Calculated properties

When GaAlAsBi in P3m1 (on the lattice of GaAlAsSb) is calculated with r2SCAN meta-GGA, the mean nearest-neighbour distance is 2.518 angstrom and the Bi-site bond length averaged over the 4 nearest neighbours is 2.638 angstrom.
We ran r2SCAN meta-GGA on Ti3N2 in #166 (constrained to the Hf3N2 lattice) and found that its mean nearest-neighbour distance is 2.146 angstrom and its average distance from the Ti site to its first coordination shell is 2.193 angstrom.
When Fr2TlInI6 in #225 (constrained to the Fr2TlInBr6 lattice) is calculated with r2SCAN meta-GGA, the mean nearest-neighbour distance is 3.098 angstrom and the average distance from the I site to its first coordination shell is 2.816 angstrom.
We ran r2SCAN meta-GGA on SnGe12Si3 in P3m1 (+3% biaxial strain in the (0001) plane, other dimensions held) and found that its mean nearest-neighbour distance is 2.473 angstrom, its smallest first-neighbour distance of silicon is 2.412 angstrom and its maximum first-shell bond length around silicon is 2.502 angstrom.